monoclinic BaCa7Nb16O32 (space group Cm, monoclinic) was studied in r2SCANh, where its ΔE_f equals -2.92 eV/atom.
monoclinic Cu16Cd7GeSi8S32 (space group Cm, monoclinic) was studied in HSE06, where its ΔE_f equals -0.63 eV/atom.